Computed values

Br-covered Si(100)-p(2×1) with all dimers doubly occupied (one Br per dimer Si), O atom (in Cl2MoO2; bonded to Mo) of reacted MoO2Cl2 (turned into BrCl2MoO2 (with Br from the slab, on Si)), at a coverage of 0.85/nm² / HSE06 ΔSCF on r2SCAN+rVV10 geometries (remark: not checked against measurements; other products may be lower; less sure, as electrons probably drifted into a level that the hole pulls down) / O 1s binding energy minus that of O bonded to Mo in gaseous MoO$_2$Cl$_2$: -1.70 eV
all-amorphous HfO$_2$-on-InGa$_3$Zn$_2$O$_8$ stack, O atom (bonded to 1 H at 1.00 Å, 1 Ga at 1.87 Å and 1 In at 2.13 Å; bonded to the added H; 2.5 Å into the amorphous InGa3Zn2O8 from the interface) at a Ga vacancy with added H (charge -2; 3.0 Å into the amorphous InGa3Zn2O8 from the interface) in a stack / r2SCAN ΔSCF on HSE06 geometries (remark: atoms' shifts narrowly missed their lab check; one small model of the interface; includes a wider rearrangement of the stack; an unsure alignment) / O 1s binding energy shift relative to the average inside the defect-free amorphous InGa$_3$Zn$_2$O$_8$: 0.79 eV
amorphous InGaZnO_x (In/Ga/Zn molar ratio 2/3/1), O atom (of a hydroxyl; neighbours Ga at 1.96 Å (which has 5 O), Ga at 2.09 Å (5 O), In at 2.19 Å (6 O); H at 0.989 Å; 0.99 Å from the defect) at interstitial H (charge +1; as a hydroxyl; nearest metals Ga at 2.6 Å, Ga at 2.6 Å, In at 2.7 Å, Zn at 2.8 Å and Ga at 2.8 Å) / LAK ΔSCF on r2SCAN geometries (remark: a learned potential made the glass; includes a lasting rearrangement of the glass; without the cell's charged background, about 0.2 eV higher per unit of positive charge) / O 1s core-level binding energy shift relative to the O average in the defect-free film: 1.34 eV
amorphous SiO2 on amorphous InGaZnO4 (model 2), O atom (bonded to 1 H at 0.96 Å, 1 Ga at 2.05 Å and 1 In at 2.07 Å; bonded to the added H; 0.9 Å into the amorphous InGaZnO4 from the interface) at interstitial H (charge +1; 0.6 Å into the amorphous InGaZnO4 from the interface) in a stack / r2SCAN ΔSCF on HSE06 geometries (remark: atoms' shifts narrowly missed their lab check; one small model of the interface; atoms move off their sites) / O 1s binding energy shift relative to the average inside the defect-free amorphous InGaZnO$_4$: 1.75 eV
Pt/a-Al$_2$O$_3$/Pt junction with (111)-oriented electrodes, O atom (bonded to 3 Al at 1.81 to 1.84 Å; 4.4 Å into the amorphous Al2O3 from the electrode's outer plane) in a stack / LAK ΔSCF on r2SCAN geometries (remark: atoms' shifts narrowly missed their lab check; one small model of the interface; the shift's zero is unsure by a few tenths of an eV) / core-level shift (CLS) of O 1s from its mean binding energy in amorphous Al$_2$O$_3$ between 3 and 5.5 Å from the metal: 0.44 eV
amorphous InGaZnO_x (In/Ga/Zn molar ratio 1/1/2), O atom (neighbours Ga at 1.85 Å (which has 4 O), Zn at 1.92 Å (5 O), In at 2.04 Å (5 O); 3.28 Å from the defect) at an O vacancy (charge 0; the missing O was bonded to 1 In, 1 Ga and 2 Zn; nearest metals Ga at 1.6 Å, In at 1.6 Å, Zn at 2.7 Å, Zn at 2.9 Å and Ga at 3.1 Å) / HSE06 ΔSCF on r2SCAN geometries (remark: not checked against measurements; a learned potential made the glass) / O 1s core-level binding energy shift relative to the O average in the defect-free film: -0.11 eV
amorphous oxide of In and Ga in the atomic ratio 1:5, O atom (neighbours Ga at 1.84 Å (which has 5 O), Ga at 1.88 Å (4 O), Ga at 2.05 Å (4 O); 2.45 Å from the defect) at an O vacancy with one H 2.2 Å away (charge -1; as H on metal; the missing O was bonded to 3 Ga; the metals nearest to the vacant site are Ga at 1.5 Å, Ga at 1.6 Å, Ga at 2.2 Å, In at 3.2 Å and Ga at 3.4 Å) / r2SCAN ΔSCF (remark: not checked against measurements; a learned potential made the glass; metals trap two of the electrons, and in HSE06 such forms are almost never as stable as charge +1; without the cell's charged background, about 0.2 eV higher per unit of positive charge) / O 1s core-level binding energy shift relative to the O average in the defect-free film: -0.14 eV
nitrided SiO2 on 4H-SiC(11-20), O atom (bonded to 1 C at 1.41 Å and 1 Si at 1.64 Å with an angle of 133°; bonded to the added C; 0.3 Å into the amorphous SiO2 from the interface) at C on Si's site (charge 0; 0.9 Å into the 4H-SiC from the interface) in a stack / HSE06 ΔSCF (remark: atoms' shifts narrowly missed their lab check; one small model of the interface) / XPS binding-energy shift of O 1s from the same atom's defect-free value: 0.19 eV
amorphous In-Ga-Zn oxide (In:Ga:Zn = 2:1:2), O atom (neighbours Ga at 1.85 Å (which has 4 O), Zn at 2.04 Å (4 O), In at 2.07 Å (5 O); 1.38 Å from the defect) at an O vacancy (charge +2; the missing O was bonded to 2 In and 1 Ga; nearest metals Ga at 2.0 Å, In at 2.4 Å, In at 2.4 Å, Zn at 3.1 Å and Ga at 3.3 Å) / HSE06 ΔSCF on r2SCAN geometries (remark: not checked against measurements; a learned potential made the glass; without the cell's charged background, about 0.2 eV higher per unit of positive charge) / O 1s core-level binding energy shift relative to the O average in the defect-free film: 0.97 eV
amorphous Al2O3 on amorphous InGaZnO4, O atom (bonded to 2 Ga at 1.78 to 1.95 Å and 1 Al at 1.94 Å; 3.9 Å from the defect's centre; 0.8 Å into the amorphous InGaZnO4 from the interface) at an O vacancy with added 2 H (charge +2; 1.7 Å into the amorphous InGaZnO4 from the interface) in a stack / HSE06 ΔSCF (remark: atoms' shifts narrowly missed their lab check; one small model of the interface) / O 1s binding energy shift relative to the average inside the defect-free amorphous InGaZnO$_4$: 0.67 eV
amorphous Ga-Zn oxide (Ga:Zn = 1:5), O atom (of a hydroxyl; neighbours Zn at 2.01 Å (which has 4 O), Zn at 2.06 Å (4 O), Zn at 2.10 Å (4 O); H at 0.968 Å; 0.97 Å from the defect) at interstitial H (charge +1; as a hydroxyl; nearest metals Zn at 2.6 Å, Zn at 2.6 Å, Zn at 2.7 Å, Zn at 3.1 Å and Ga at 3.4 Å) / HSE06 ΔSCF on r2SCAN geometries (remark: a learned potential made the glass; includes a lasting rearrangement of the glass; without the cell's charged background, about 0.2 eV higher per unit of positive charge) / O 1s core-level binding energy shift relative to the O average in the defect-free film: 1.64 eV
amorphous oxide of Ga and Zn in the atomic ratio 5:1, O atom (neighbours Ga at 1.80 Å (which has 3 O), Ga at 1.90 Å (4 O), Ga at 1.92 Å (5 O); 2.82 Å from the defect) at an O vacancy holding one H (charge +1; as H on metal; the missing O was bonded to 3 Ga; nearest metals Ga at 1.7 Å, Ga at 1.8 Å, Ga at 2.6 Å, Ga at 3.3 Å and Ga at 3.4 Å) / LAK ΔSCF on r2SCAN geometries (remark: not checked against measurements; a learned potential made the glass; includes a lasting rearrangement of the glass; without the cell's charged background, about 0.2 eV higher per unit of positive charge) / O 1s core-level binding energy shift relative to the O average in the defect-free film: 0.61 eV
amorphous Ga$_2$O$_3$ (a-Ga$_2$O$_3$), O atom (neighbours Ga at 1.85 Å (which has 4 O), Ga at 1.87 Å (4 O), Ga at 1.95 Å (5 O); 3.12 Å from the defect) at an O vacancy (charge 0; the missing O was bonded to 3 Ga; nearest metals Ga at 1.6 Å, Ga at 1.7 Å, Ga at 1.8 Å, Ga at 3.2 Å and Ga at 3.4 Å) / r2SCAN ΔSCF (remark: not checked against measurements; a learned potential made the glass) / O 1s core-level binding energy shift relative to the O average in the defect-free film: 0.00 eV
α-quartz SiO$_2$, sodium–aluminum defect pair (Na$_{i}$–Al$_{Si}$), charge 0, atom: O with 1 Si at 1.59 Å, 1 Al at 1.76 Å and 1 Na at 2.16 Å, 1.8 Å from the defect / r2SCAN ΔSCF (remark: such values missed their lab check) / ΔBE(O 1s) vs. defect-free bulk: -0.95 eV / initial-state contribution to the O 1s core-level shift relative to the perfect crystal: -0.86 eV / core-hole screening component of the oxygen 1s XPS chemical shift vs. the defect-free crystal: -0.09 eV
all-amorphous ZrO$_2$-on-Al$_2$O$_3$ stack, O atom (bonded to 3 Zr at 2.05 to 2.11 Å; 2.3 Å from the defect's centre; 1.6 Å into the amorphous ZrO2 from the interface) at an O vacancy (charge -1; spin moment 1 μB; 1.9 Å into the amorphous ZrO2 from the interface) in a stack / HSE06 ΔSCF (remark: atoms' shifts narrowly missed their lab check; one small model of the interface; the mean of any spin-split line) / O 1s binding energy shift relative to the average inside the defect-free amorphous ZrO$_2$: -0.03 eV
all-amorphous HfO$_2$-on-In$_3$GaZn$_2$O$_8$ stack, O atom (bonded to 2 Zn at 1.97 to 2.04 Å, 1 Hf at 2.09 Å and 1 In at 2.17 Å; 2.1 Å from the defect's centre; 1.2 Å into the amorphous In3GaZn2O8 from the interface) at an O vacancy with added NH (charge +6; 0.7 Å into the amorphous In3GaZn2O8 from the interface) in a stack / HSE06 ΔSCF (remark: atoms' shifts narrowly missed their lab check; one small model of the interface; includes a wider rearrangement of the stack; atoms move off their sites; the passivant doesn't stay bonded at the defect; a lower structure may be missing) / O 1s binding energy shift relative to the average inside the defect-free amorphous In$_3$GaZn$_2$O$_8$: 0.44 eV
amorphous oxide of In and Ga in the atomic ratio 1:2, O atom (neighbours Ga at 1.88 Å (which has 5 O), In at 2.06 Å (6 O), In at 2.17 Å (6 O); 3.12 Å from the defect) at an O vacancy (charge 0; the missing O was bonded to 3 Ga; nearest metals Ga at 1.5 Å, Ga at 1.5 Å, Ga at 2.4 Å, Ga at 3.0 Å and Ga at 3.0 Å) / HSE06 ΔSCF on r2SCAN geometries (remark: not checked against measurements; a learned potential made the glass) / O 1s core-level binding energy shift relative to the O average in the defect-free film: -0.94 eV
HfO$_2$/SiO$_2$ on s-Si$_{0.75}$Ge$_{0.25}$(001) (pseudomorphic to Si), added O atom (bonded to 2 Si at 1.59 to 1.73 Å with an angle of 134°; 1.1 Å into the amorphous SiO2 from the Si0.75Ge0.25/SiO2 interface at the channel's upper face) at a Si dangling bond (backed by one Ge, one O and one Si) with added O (charge -1; 0.3 Å into the amorphous SiO2 from the Si0.75Ge0.25/SiO2 interface at the channel's upper face) in a stack / PBEsol ΔSCF on HSE06 geometries (remark: atoms' shifts narrowly missed their lab check; one small model of the interface; the alloy is an ordered stand-in) / O 1s CLS vs. the average BE in the interior of the defect-free a-SiO$_2$ layer atop the channel: -1.88 eV / initial-state effect on the O 1s core-level shift relative to the mean O 1s line of pristine amorphous SiO$_2$ on the channel's upper face: -1.17 eV / final-state ΔE$_B$ of O 1s relative to the mean line in amorphous SiO$_2$ on the channel's upper surface without the defect: -0.71 eV
C-type Sc$_2$O$_3$, zirconium–nitrogen defect pair (Zr$_{Sc}$–N$_{O}$), charge 0, on the Sc site with 6 O at 2.08 to 2.16 Å, atom: O with 1 Zr at 2.09 Å and 3 Sc at 2.13 to 2.20 Å, 2.1 Å from the defect / PBEsol ΔSCF on r2SCAN geometries (remark: such values missed their lab check) / ΔBE(O 1s) vs. defect-free bulk: 0.25 eV
amorphous InGaZnO_x (In/Ga/Zn molar ratio 3/2/1), O atom (neighbours Ga at 1.86 Å (which has 4 O), In at 2.14 Å (5 O), In at 2.17 Å (5 O); 2.06 Å from the defect) at an O vacancy (charge +2; the missing O was bonded to 3 In; nearest metals In at 2.0 Å, In at 2.3 Å, In at 2.4 Å, Ga at 3.1 Å and Ga at 3.4 Å) / HSE06 ΔSCF on r2SCAN geometries (remark: not checked against measurements; a learned potential made the glass; without the cell's charged background, about 0.2 eV higher per unit of positive charge) / O 1s core-level binding energy shift relative to the O average in the defect-free film: 0.78 eV
amorphous InGaZnO_x (In/Ga/Zn molar ratio 1/1/4), hydroxyl's O at interstitial H (charge -1; with two electrons trapped on metals) / HSE06 ΔSCF on r2SCAN geometries (remark: a learned potential made the glass; without the cell's charged background, about 0.2 eV higher per unit of positive charge; most sites may ionize in a larger cell; some sites aren't minima in HSE06; some sites include a lasting rearrangement of the glass; most sites are probably less stable than at charge +1) / O 1s BE shift vs. the defect-free film's O mean (average of 26 sites): 1.05 eV / ΔBE(O 1s) relative to the O mean in the defect-free film (min of 26 sites): 0.18 eV / ΔBE(O 1s) relative to the O mean in the defect-free film (max of 26 sites): 2.37 eV / O 1s core-level binding energy shift relative to the O average in the defect-free film, averaged over the 5 sites bonded to 1 Ga and 2 Zn: 1.35 eV / O 1s core-level binding energy shift relative to the O average in the defect-free film, averaged over the 3 sites bonded to 1 In and 1 Zn: 0.65 eV / O 1s core-level binding energy shift relative to the O average in the defect-free film, averaged over the 4 sites bonded to 1 In and 2 Zn: 0.68 eV
bare (111)-oriented silver surface, O atom (in ClMoO2; bonded to Mo, and to Ag of the surface) of the adsorbed product of the step MoO2Cl2 → MoO2Cl* + Cl*, at a coverage of 0.87/nm² / PBEsol ΔSCF on r2SCAN+rVV10 geometries (remark: not checked against measurements; the product may have lower forms) / ΔBE(O 1s) vs. O bonded to Mo in MoO$_2$Cl$_2$(g) (adsorbate-free surface work function Φ added): -3.71 eV
amorphous InGaZnO_x (In/Ga/Zn molar ratio 1/3/6), O atom (neighbours Ga at 1.82 Å (which has 4 O), Ga at 1.83 Å (3 O), Zn at 2.08 Å (4 O); 2.69 Å from the defect) at an O vacancy holding one H (charge +1; as H on metal; the missing O was bonded to 2 Ga and 1 Zn; nearest metals Ga at 1.8 Å, Ga at 1.8 Å, Zn at 2.6 Å, Zn at 3.2 Å and Ga at 3.4 Å) / HSE06 ΔSCF on r2SCAN geometries (remark: not checked against measurements; a learned potential made the glass; without the cell's charged background, about 0.2 eV higher per unit of positive charge) / O 1s core-level binding energy shift relative to the O average in the defect-free film: 0.99 eV
HfO2/SiO2 on Si0.5Ge0.5(001) strained to Si, O atom (bonded to 1 Si at 1.56 Å and 1 Hf at 2.01 Å with an angle of 126°; 0.1 Å into the amorphous HfO2 from the SiO2/HfO2 interface nearest the channel's upper face) in a stack / r2SCAN ΔSCF on HSE06 geometries (remark: atoms' shifts narrowly missed their lab check; one small model of the interface; the alloy is an ordered stand-in; includes this model's interface dipole) / O 1s core-level shift (CLS) from the average BE inside the amorphous SiO$_2$ covering the channel's upper face: -1.65 eV
(0001) face of wurtzite-structure ZnO after hydroxylation, carrying 5.6 OH bridges per nm², O atom (in C3H10NOSn; bonded to H and Sn, and to Zn of the surface) of the adsorbed product of the step O-SnMe(NMe2)2* + H2O → O-SnMe(NMe2)(OH)* + HNMe2 (earlier: SnMe(NMe2)3 binds at O-H and loses NMe2 as HNMe2), at a coverage of 0.92/nm² / PBEsol ΔSCF on r2SCAN+rVV10 geometries (remark: not checked against measurements; the slab has an unscreened polarization field; the product may have lower forms) / oxygen 1s core-electron binding energy shift (ΔCEBE) from O bonded to 2 H in gaseous H$_2$O: -5.23 eV
amorphous HfO2 on amorphous Al2O3, O atom (bonded to 2 Al at 1.70 to 1.76 Å with an angle of 145°; 4.4 Å from the defect's centre; 5.5 Å into the amorphous Al2O3 from the other interface) at an O vacancy (charge 0; 4.2 Å into the amorphous Al2O3 from the interface) in a stack / HSE06 ΔSCF (remark: atoms' shifts narrowly missed their lab check; one small model of the interface; not converged with the cell's size) / XPS binding-energy shift of O 1s from the same atom's defect-free value: 0.15 eV
monoclinic ZrO$_2$(010) slab contacted on both sides by TiN(001), with a surplus of 5.5 O atoms nm⁻², O atom (bonded to 2 Zr at 1.91 to 2.05 Å with an angle of 139°; 1.6 Å from the defect's centre; 2.6 Å into the monoclinic ZrO2(010) from the electrode's outer plane) at an O vacancy (4.2 Å into the monoclinic ZrO2(010) from the electrode's outer plane) in a stack / r2SCAN ΔSCF (remark: atoms' shifts narrowly missed their lab check; one small model of the interface; the shift's zero is unsure by a few tenths of an eV) / ΔBE(O 1s) vs. the defect-free m-ZrO$_2$(010) mean at 3–5.5 Å from the metal: 0.11 eV
HfO$_2$/GaN(0001) interface, O atom (bonded to 1 Ga at 1.97 Å and 2 Hf at 2.05 to 2.11 Å; 2.3 Å from the defect's centre; 1.0 Å into the amorphous HfO2 from the interface at the Ga face (0001) of GaN) at an O vacancy (charge +2; 2.5 Å into the amorphous HfO2 from the interface at the Ga face (0001) of GaN) in a stack / HSE06 ΔSCF (remark: atoms' shifts narrowly missed their lab check; one small model of the interface) / XPS binding-energy shift of O 1s from the same atom's defect-free value: 0.73 eV
amorphous In-Ga-Zn oxide (In:Ga:Zn = 1:4:1), O atom (neighbours Zn at 1.92 Å (which has 3 O), In at 1.99 Å (5 O), In at 2.15 Å (6 O); 2.84 Å from the defect) at interstitial H (charge -1; as H on metal; nearest metals Zn at 1.7 Å, Zn at 1.7 Å, Ga at 2.6 Å, Ga at 3.1 Å and In at 3.3 Å) / HSE06 ΔSCF on r2SCAN geometries (remark: not checked against measurements; a learned potential made the glass; usually not the lowest form at this charge; without the cell's charged background, about 0.2 eV higher per unit of positive charge) / O 1s core-level binding energy shift relative to the O average in the defect-free film: -0.95 eV
layer of (100)-oriented o-Hf$_{0.5}$Zr$_{0.5}$O$_2$ with an amorphous SiO$_2$ underlayer, O atom (bonded to 1 Si at 1.62 Å, 1 Hf at 2.14 Å and 1 Zr at 2.22 Å; 2.6 Å from the defect's centre; at the interface) at an O vacancy with added N (charge -1; 0.3 Å into the orthorhombic Hf0.5Zr0.5O2 from the interface) in a stack / PBEsol ΔSCF on HSE06 geometries (remark: atoms' shifts narrowly missed their lab check; one small model of the interface; the alloy is an ordered stand-in) / ΔBE O 1s vs. the mean reference line in pristine orthorhombic Hf$_{0.5}$Zr$_{0.5}$O$_2$: 0.17 eV / initial-state part of the O 1s shift relative to the mean line inside the orthorhombic Hf$_{0.5}$Zr$_{0.5}$O$_2$ without the defect: -0.52 eV / final-state binding-energy shift ΔE$_{final}$ of O 1s w.r.t. the interior average of defect-free o-phase Hf$_{0.5}$Zr$_{0.5}$O$_2$: 0.69 eV
amorphous InGaZnO_x (In/Ga/Zn molar ratio 10/1/1), O atom (neighbours In at 2.11 Å (which has 5 O), In at 2.20 Å (5 O), In at 2.21 Å (5 O), In at 2.30 Å (4 O); 2.7 Å from the defect) at an O vacancy (charge 0; the missing O was bonded to 4 In; nearest metals In at 1.5 Å, In at 1.9 Å, In at 2.4 Å, In at 2.6 Å and In at 3.7 Å) / r2SCAN ΔSCF (remark: not checked against measurements; a learned potential made the glass; includes a lasting rearrangement of the glass) / O 1s core-level binding energy shift relative to the O average in the defect-free film: 0.04 eV
bare Si0.5Ge0.5(100), with buckled dimers (p(2×2)), O atom (in CO; bonded to C) of reacted Mo(CO)6 (split into C5MoO5 (on Ge and Si) and CO (on Si)), coverage 0.82 per nm² / PBEsol ΔSCF on r2SCAN+rVV10 geometries (remark: not checked against measurements; one random arrangement of the alloy; other products may be lower; less sure, as electrons probably drifted into a level that the hole pulls down) / ΔE$_B$(O 1s) vs. O bonded to C in gas-phase molybdenum hexacarbonyl: -1.69 eV